Simulation summary

Within DD-r²SCANH, tetragonal MgCdGe2As4 (space group I-4, no. 82) (pressurized to 3 GPa) is found to have a computed Eg^dir of 1.403 eV.